According to HISS + one-dimensional multiphonon theory with HSE06 coupling, the H–Zr complex (H_i–Zr_Si) in quartz (SiO2) [P3_221] (overall spin moment 0 μB when the defect charge is +1, 1 μB when it is 0) (remark: one charge is never the lowest (negative U); from an extrapolated curve; depends on where the coupling is taken; such values missed their lab check badly, and real capture can be far faster) has an electron capture cross section by direct multiphonon emission at 300 K for the defect in charge state +1 of 1.4e-15 cm².
At the DD-r²SCAN level, a Ca-on-Sn substitution (Ca_Sn) in rutile SnO2 [P4_2/mnm] (ground-state configuration in each charge state) (remark: the supercell may bias an open shell's anisotropy; not checked against measurements) shows a gradient of formation energy against tensile biaxial strain, (001) plane, charge -1, p-type limit (EF at VBM) of -214 meV/% and a strain derivative of the defect formation energy under uniaxial tension along [100], charge state -1, Fermi level at the VBM of -43 meV/%.
According to DFT-r2SCAN, Co substituting for Ni at the Σ7 (321)[-111] symmetric tilt grain boundary in CsCl-type NiAl (substituting for Ni 3.5 Å from the boundary plane, one solute atom per 0.92 nm²) (remark: not checked against measurements) has a solute segregation energy, referenced to a substitutional site in bulk NiAl (negative values favour segregation) of -0.01 eV.
At the r²SCAN+rVV10 level, the Mo/o-ZrO2/Mo stack in short circuit ((001)-oriented Pca2_1 film, (110)-oriented metal) (8 cation planes thick, bcc Mo strained to fit the film, abrupt single-domain model, polarization counted from cubic fluorite, with 1/2 O removed and 1/2 F added for each outermost cation at its top interface, polarized toward the top interface, at the interface that the polarization points toward) (remark: not checked against measurements) shows an areal number density of film Zr to electrode Mo contacts of 33.8 per nm², a minimum distance between Zr in the film and Mo in the electrode of 2.75 angstrom and a ⟨d⟩ of Zr(film)–Mo(electrode) contacts of 3.38 angstrom.
At the rev-vdW-DF2 with HSE06 band edges level, the Na interstitial (Na_i) in InAl3As4 [P-43m] (ordered compound, μi set to the pure elements) (remark: a lower state may be missing; not checked against measurements) shows an E_form (EF at midgap) of 0.73 eV and an energetically most favorable charge state, Fermi level halfway between VBM and CBM of 1 e.
According to DFT-HSE06, the Ag interstitial (Ag_i) in B-Nb2O5 [C2/c] (Δμi = 0 for all elements, relative to the elemental phases) (remark: a lower state may be missing; not checked against measurements) has an E_form (EF at midgap) of 1.10 eV, an energetically most favorable charge state, Fermi level halfway between VBM and CBM of 1 e, an E_form at the VBM (q = +4) of -3.91 eV, an E_form at the VBM (q = +3) of -3.28 eV, an E_form at the VBM (q = +2) of -2.17 eV and an E_form at the VBM (q = +1) of -0.94 eV.
According to ωB97M-V/SMD//B3LYP-D4, the second transition state in the aqueous cleavage of the Sn-N bond of SnF3-NHSn(OH)3 (a cluster model of the oxidised surface of a nitride of Sn) by F⁻ (3 further explicit waters, etchant at 1 mol/L, a path on which the metal first binds the new group; at this point: Sn-O forms and Sn-N breaks) has a WBI(Sn–N_leaving) of 0.07, a central Sn atomic charge (IAO) of 2.08 e, an intrinsic atomic orbital (IAO) charge of the departing nitrogen of -0.99 e and a Wiberg bond order of the Sn–O bond being formed of 0.27.
According to DFT-r2SCAN, the Li–Mg complex (Li_i–Mg_Hf) in monoclinic HfO2 (in the q = -1 charge state) has an atoms-in-molecules (AIM) charge of one oxygen atom 3.0 Å from the defect's center of -1.34 e, an atoms-in-molecules (AIM) charge of one oxygen atom 3.1 Å from the defect's center of -1.39 e, an atoms-in-molecules (AIM) charge of one hafnium atom 3.1 Å from the defect's center of 2.63 e, an atoms-in-molecules (AIM) charge of one hafnium atom 3.3 Å from the defect's center of 2.63 e, an atoms-in-molecules (AIM) charge of one hafnium atom 3.5 Å from the defect's center of 2.63 e and an atoms-in-molecules (AIM) charge of one oxygen atom 3.8 Å from the defect's center of -1.36 e.
According to DFT-r2SCAN, an added carbon atom in amorphous Ru70Ta30 (in one cell, at the highest saddle of the easiest endless path, with nearby atoms Ru 1.97, Ru 2.05, Ru 2.08, Ta 2.13, Ru 2.15, Ru 2.36 Å away) (remark: a learned potential made the glass) has a q_Bader(C) of -0.99 e, an approximate partial molar volume of carbon (per atom) of 6.7 Å3 and a max. host atom displacement (Ta moves most) of 0.34 angstrom.
At the PBEsol (partly with r²SCAN force constants) + T-matrix and Boltzmann transport level, Cd on Si's site in β-Si3N4 [P63/m] (charge -2, no free-carrier scattering, 1e20 defects/cm³) (remark: the same calculation in r2SCAN missed its lab check on dopants that give free carriers; the defect's scattering is probably a little low; this method makes the pure crystal's conductivity far too high) shows a mean phonon-defect scattering rate τ⁻¹ at a frequency of 2 THz of 34 ns⁻¹, a mean phonon-defect scattering rate τ⁻¹ at a frequency of 3 THz of 350 ns⁻¹, a mean phonon-defect scattering rate τ⁻¹ at a frequency of 4 THz of 220 ns⁻¹, a mean phonon-defect scattering rate τ⁻¹ at a frequency of 6 THz of 210 ns⁻¹, a mean phonon-defect scattering rate τ⁻¹ at a frequency of 8 THz of 190 ns⁻¹ and a mean phonon-defect scattering rate τ⁻¹ at a frequency of 12 THz of 150 ns⁻¹.
At the transition-state theory with Eckart tunneling on PW6B95-D3(BJ)//ωB97X-D3(BJ) level, the gas-phase protolysis Ta(CH3)3Cl2 + HBr → Ta(CH3)3BrCl + HCl (remark: the same calculation in ωB97M-V missed its lab check on rates) shows a log₁₀ of the rate coefficient in cm³ molecule⁻¹ s⁻¹ at 100 °C in the high-pressure limit of -21.0, a log₁₀ of the rate coefficient in cm³ molecule⁻¹ s⁻¹ at 200 °C in the high-pressure limit of -19.4, a log₁₀ of the rate coefficient in cm³ molecule⁻¹ s⁻¹ at 300 °C in the high-pressure limit of -18.3 and a log₁₀ of the rate coefficient in cm³ molecule⁻¹ s⁻¹ at 400 °C in the high-pressure limit of -17.5.
According to DFT-r2SCAN, the Sn–P complex (Sn_Ge–P_Ge) in Ge (at the measured lattice, charge +1, atom: Ge with 1 P at 2.41 Å and 3 Ge at 2.45 to 2.47 Å, 2.4 Å from the defect) has a QTAIM atomic charge of Ge in the ground state of 0.16 e and a shift in the QTAIM atomic charge of Ge from its value in the defect-free crystal of 0.16 e.
At the HISS level, interstitial C near the interface of amorphous SiO2 on amorphous InGaZnO4 (1.4 Å into the amorphous InGaZnO4 from interface 2, bonded to 1 Ga + 2 O at charge +2, bonded to 2 O + 1 Zn at charge 0, Fermi level at the VBM of amorphous InGaZnO4, against graphite) (remark: one site in one model; includes a wider rearrangement of the stack; not checked against measurements) shows a formation energy (q = +1) of 0.13 eV.
According to r²SCAN+rVV10, a shorted capacitor of wurtzite Al0.67Sc0.33N (0001) on Mo(110) and under Ru(0001) (8 cation planes thick, ordered alloy with zigzag chains of the rarer cation, bcc Mo and hcp Ru strained to fit the film, abrupt single-domain model, polarized away from the top interface, planes counted from the interface that the polarization points away from) (remark: not checked against measurements) has a Bader charge averaged over the cations in cation plane 1 of 2.21 e, a Bader charge averaged over the cations in cation plane 2 of 2.23 e, a Bader charge averaged over the cations in cation plane 3 of 2.23 e, a Bader charge averaged over the cations in cation plane 4 of 2.23 e, a Bader charge averaged over the cations in cation plane 5 of 2.23 e and a Bader charge averaged over the cations in cation plane 6 of 2.23 e.
According to TASK on r²SCAN+rVV10 geometries, 2H-WS2 (P63/mmc) with Tc on 4.17% of the W sites (7.7×10²⁰ cm⁻³) (bulk layered crystal, periodic array of neutral dopants, at the undoped r2SCAN+rVV10 lattice, site symmetry mm2, no spin-orbit coupling) (remark: not checked against measurements; another form is close in energy, and other methods may prefer it) has a mean energy of the second-lowest majority-spin Tc d level in the conduction band relative to the VBM of 2.04 eV, a lower band edge of the next-to-lowest majority-spin Tc d level inside the conduction band, above EV of 1.86 eV, a maximum energy of the second-lowest majority-spin Tc d level within the conduction band above the VBM of 2.27 eV, a filling of the second majority-spin Tc d level counted up from the lowest, in the conduction band of 0.0 % and a Tc-projected weight of the second-lowest majority-spin Tc d level within the conduction band of 40 %.
At the DFT-r2SCAN level, diffusion of interstitial Cr in Ta2N [P-31m] (remark: not checked against measurements) shows an activation energy for migration within the (001) plane of 0.94 eV, an activation energy for migration in three dimensions of 1.01 eV, a highest saddle-point energy along the Cr diffusion path relative to bulk Cr of 7.45 eV, an energy cost of the true interstitial over the most stable form, where it replaces a host atom on its site of 0.14 eV and a diffusion barrier between interstitial sites, excluding paths that rest on a host atom's site of 0.80 eV.